formula, space group, system, theory, remark, result
petedunnite (CaZnSi2O6), #15, "indium substitutional on silicon (In_Si), substituted fraction x = 1/8", GGA-PBEsol, -, net spin magnetic moment per cell 1 μB; largest atomic spin magnetic moment 0.265 μB
monoclinic CsZnBr3, #12, -, GAM, -, calculated E_g^dir 3.642 eV
Mg4La4ZnCd3In4, P-43m, -, HSE, "doubtful: the cells may be in different spin or electronic states, so their differences needn't come from the stated change", mean atomic volume 26.0 Å³ per atom
cubic Pt7Cu, #225, "magnesium substitutional on platinum (Mg_Pt) (next to 2 Cu and 10 Pt), substituted fraction x = 1/28", optB88-vdW, -, DOS near E_F (about ±0.4 eV) 1.098 states/eV per atom
trigonal HfZr2SnSe8, #164, "niobium substitutional on hafnium (Nb_Hf), substituted fraction x = 1/4", HSE06+D3(BJ), doubtful, net spin magnetic moment per cell 1 μB
monoclinic Sc5ZrP6(010) surface, #12, 16.7 Å thick film, BEEF-vdW, doubtful: it includes the strain energy of another functional's geometry, surface energy per unit area 1.53 J/m^2
orthorhombic Y5Ru2Ga, #69, "zinc substitutional on gallium (Zn_Ga), substituted fraction x = 1/4", r2SCAN+SOC, doubtful: it includes the strain energy of another functional's geometry, substitution energy 0.70 eV
orthorhombic Rb2GeClBr3, #71, "neutral bromine-site vacancy (V_Br) (6-fold site), supercell of 35 atoms", vdW-DF2, -, calculated largest energy gap near the Fermi level 1.066 eV; calculated energy gap between occupied and unoccupied states 0.000 eV
tetragonal Sr4In2N, #141, "boron substitutional on nitrogen (B_N), substituted fraction x = 1/4", GGA-PBEsol, "doubtful: a missing or small moment may come from starting with too little spin, or none", DOS near E_F (about ±0.4 eV) 0.665 states/eV per atom
trigonal YSc3In2N6, #164, "lead substitutional on indium (Pb_In), substituted fraction x = 1/8", r²SCAN, -, substitution energy 2.89 eV
tetragonal ordered Sr0.5Ca0.5Te2, #125, -, r²SCAN, -, calculated VBM–CBM gap 0.42 eV
tetragonal NbRh8(001) surface, #139, 7.6 Å thick film, HSE, -, calculated VBM–CBM gap 0.00 eV
YPd2Sb, P63/mmc, "(10-10) surface, 11.7 Å film", vdW-DF2, -, vacuum work function 4.04 eV
Nb3WSe8, -, "neutral Se vacancy (site 3 of 4) in a sheet, 36-atom cell, from the pure elements", PET-OMat-S (machine-learned potential), -, formation energy E_f 2.50 eV
cubic Sc6In2O(111) surface, #225, 5.1 Å thick film, GGA-PBEsol, -, DOS near E_F (about ±0.2 eV) 1.367 states/eV per atom
CdHg2Te3, I-4m2, -, PET-OMAD-S (machine-learned potential), -, ΔE_f -0.21 eV/atom
TiWCoPt, Pmmm, "Ir substituting for Pt, 1 in 8", TM, doubtful: it includes the strain energy of another functional's geometry, substitution energy 0.19 eV
monoclinic Pb2HgSnTe3Se, #6, -, PET-MAD-S 1.6 (machine-learned potential), -, mean atomic volume 33.6 Å³ per atom
orthorhombic UNi3Pt2, #44, -, GGA-PBEsol, -, mean Ni–neighbor distance (6 nearest neighbors) 2.587 angstrom
tetragonal Cs2SeF4Cl2(101) surface, #87, 17.4 Å thick film, r²SCAN, -, ionisation energy 6.10 eV
rhombohedral Hf2WGa3, #166, -, HSE, -, DOS near E_F (about ±0.4 eV) 0.394 states/eV per atom; shear modulus (VRH average) 95.04 GPa; aggregate Young's modulus Y (VRH) 237.5 GPa; C11 262.6 GPa; C12 92.87 GPa; C13 106.4 GPa
hexagonal ordered Ba0.75Ca0.25(11-20) surface, #187, 4.2 Å thick film, vdW-DF3-opt2, doubtful: it includes the strain energy of another functional's geometry, surface energy per unit area 0.44 J/m^2
cubic BaSrCoWO6, #216, -, r²SCAN, not the ground state, largest atomic spin magnetic moment 2.680 μB
MgSc2Al9, P4/mmm, -, GGA-PBEsol, -, DOS near E_F (about ±0.4 eV) 0.384 states/eV per atom